First-principles data

Q: What does r2SCAN give for Y3Zn3Al2 [Cmcm, no. 63]?
A: The dNN(Zn–Al) is 2.56 Å and the dNN(Y–Zn) is 3.07 Å.

Q: What does r²SCAN+rVV10 give for barium titanium selenide (BaTiSe3) [P6_3/mmc, no. 194]?
A: The dNN(Ti–Se) is 2.55 Å and the dNN(Ba–Se) is 3.51 Å.

Task: estimate the r2SCAN result for Sr2AuRhO6 [C2/m].
Answer: dNN(Rh–O) 1.86 Å, dNN(Au–O) 2.00 Å and dNN(Sr–O) 2.46 Å

Q: What does r2SCAN give for Gd2Pd2Pb [P4/mbm, no. 127]?
A: The Pd–Pd nearest-neighbor distance is 2.77 Å, the dNN(Gd–Pd) is 2.90 Å and the dNN(Pd–Pb) is 3.09 Å.

Task: estimate the r²SCAN+rVV10 result for Ba6PdAs2N [P21/c].
Answer: dNN(Ba–N) 2.71 Å, dNN(Ba–Pd) 3.10 Å and dNN(Ba–As) 3.27 Å

Task: estimate the r2SCAN result for YAgZn4 [P6/mmm, no. 191].
Answer: Zn–Zn nearest-neighbor distance 2.49 Å, dNN(Ag–Zn) 2.86 Å and dNN(Y–Zn) 3.11 Å

Q: What does r2SCAN give for La3In2Ge [P-3m1, no. 164]?
A: The dNN(La–Ge) is 3.26 Å and the dNN(La–In) is 3.27 Å.

Task: estimate the r2SCAN result for CaLaAu4 [I-4m2].
Answer: Au–Au nearest-neighbor distance 2.67 Å, dNN(Ca–Au) 3.15 Å and dNN(La–Au) 3.18 Å

Task: estimate the r²SCAN+rVV10 result for Sr2HgSb2 [Cmc21].
Answer: dNN(Hg–Sb) 2.87 Å and dNN(Sr–Sb) 3.25 Å

Q: What does r2SCAN give for Ti6AuBi2 [P-62m]?
A: The dNN(Ti–Au) is 2.59 Å and the dNN(Ti–Bi) is 2.84 Å.

Task: estimate the r2SCAN result for ZnIn6Ga [Amm2, no. 38].
Answer: dNN(Zn–Ga) 2.84 Å, In–In nearest-neighbor distance 3.07 Å, dNN(In–Ga) 3.10 Å and dNN(Zn–In) 3.14 Å

Task: estimate the r2SCAN result for Zr2TaGa2 [P4/mbm, no. 127].
Answer: Ga–Ga nearest-neighbor distance 2.52 Å, dNN(Zr–Ga) 2.71 Å and dNN(Ta–Ga) 2.81 Å

Task: estimate the r2SCAN result for SrBiCuS3 [Cmcm, no. 63].
Answer: dNN(Cu–S) 2.36 Å, dNN(Bi–S) 2.80 Å and dNN(Sr–S) 3.01 Å

Q: What does r2SCAN give for Y4CoZn [C2/c, no. 15]?
A: The dNN(Y–Co) is 2.72 Å and the dNN(Y–Zn) is 3.04 Å.

Q: What does r2SCAN give for ScZr5C6 [C2/m]?
A: The dNN(Zr–C) is 2.34 Å and the dNN(Sc–C) is 2.37 Å.

Q: What does r²SCAN+rVV10 give for BaAg2AsSe4 [I222, no. 23]?
A: The dNN(As–Se) is 2.47 Å, the dNN(Ag–Se) is 2.57 Å and the dNN(Ba–Se) is 3.38 Å.